Calculated properties

We ran DD-r2SCAN on a complex of substitutional Sc on the Hf site and a missing O atom (ScHf–VO) in monoclinic hafnia (O site type: 3 × Hf at mean 2.08 Å, spin polarization 0 μB at q = +1 and 1 μB at q = 0, metastable minimum used for q = 0) and found that its transition level above valence band (+1/0) is 4.51 eV and its transition level below conduction band (+1/0) is 2.07 eV.
When substitutional Rh on the Mo site (RhMo) in rhombohedral molybdenum disulphide is calculated with DD-RSH-CAM (remark: less sure for a partly filled d or f shell), the transition level above valence band (+1/0) is 0.23 eV, the transition level below conduction band (+1/0) is 1.09 eV, the transition level above valence band (0/-1) is 0.62 eV and the transition level below conduction band (0/-1) is 0.70 eV.